[DFT (PBEsol)] cobalt nickel silicide Co2NiSi6 (P-3m1, no. 164), (10-10) surface plane, 9.8 Å slab: WF = 5.00 eV
[DFT (PBEsol)] HfTiN2 (P4/mmm), (110) surface, 6.6 Å film: WF = 2.50 eV
[r2SCAN meta-GGA] Mn-Co compound MnCo3 (Pmmm, no. 47), (110) surface plane, 6.1 Å slab: WF = 4.68 eV
[revPBE] NiAs-type CrSb (P63/mmc), (11-20) surface, 6.0 Å film: WF = 4.21 eV
[DFT (PBE)] Co2Cu (P2/m), (001) surface, 6.2 Å film: WF = 4.84 eV
[DFT (PBE)] MoSSe, Cl atom occupying a Se lattice site in a sheet, x_Cl = 25% (remark: doubtful): WF = 3.90 eV
[HSE06 hybrid DFT] ordered W0.5Mo0.5Te1.5S0.5, 2D form (remark: doubtful: this k-mesh is coarse for a metal): WF = 5.13 eV
[DFT (PBEsol)] Mn-Co-Sn compound MnCoSn2 (Fm-3m, no. 225), (110) surface plane, 8.9 Å slab (remark: not the ground state): WF = 4.34 eV
[DFT (PBEsol)] ordered NiGe0.5Si0.5(010) (Pmc2_1, no. 26), 5.6 Å slab: WF = 4.49 eV
[r2SCAN meta-GGA] rock-salt hafnium mononitride(001), 6.8 Å slab: WF = 2.16 eV [experimental value: HfN (Fm-3m): work function = 3.7 eV]
[DFT (PBE)] tantalum vanadium phosphide TaVP2 (Imm2, no. 44), (010) surface plane, 8.2 Å slab: WF = 4.79 eV
[RPBE] Co-Ag compound CoAg (P-6m2, no. 187), (11-20) surface plane, 4.1 Å slab: WF = 4.19 eV
[r2SCAN meta-GGA] TaNbAl6 (C2/m), (010) surface, 9.6 Å film: WF = 4.39 eV
[DFT (PBE)] ordered Zr0.5Ti0.5Cu(110) (P4/mmm, no. 123), 8.9 Å slab: WF = 3.81 eV
[r2SCAN meta-GGA] TaC, (110) film, about 8 Å thick, with Zr for the outermost Ta: WF = 3.08 eV
[DFT (PBE)] B1 zinc(II) oxide(110), 7.7 Å slab: WF = 5.01 eV [experimental value: ZnO (P63mc): work function = 4.65 eV]
[DFT (PBE)] MnP-type CrP (Pnma), (100) surface, 10.7 Å film (remark: doubtful): WF = 4.88 eV
[vdW-DF-C09] GeSb2Se4, As substituting for Se (site 4 of 4) in a sheet, 1 in 16 (remark: doubtful): WF = 5.12 eV
[PBE+D3(BJ)] germanium monoselenide, Cl atom occupying a Se lattice site in a sheet, biaxially strained in plane by -1%, doped at 1 in 16 (remark: doubtful): WF = 3.75 eV
[AM05] ordered W0.5Mo0.5Si2(110) (C2/m, no. 12), 5.9 Å slab: WF = 4.83 eV
[DFT (PBE)] W-Pt-Ni compound WPtNi (Imm2, no. 44), (010) surface plane, 9.4 Å slab: WF = 4.93 eV
[DFT-LDA] L12 MnNi3 (Pm-3m), (111) surface, 4.1 Å film: WF = 4.80 eV
[DFT (PBE)] Zr5CN4 (I4/mmm), (110) surface, 6.9 Å film: WF = 2.53 eV
[DFT (PBE)] Ir-Cu-Al compound IrCuAl4 (I422, no. 97), (100) surface plane, 9.0 Å slab: WF = 4.06 eV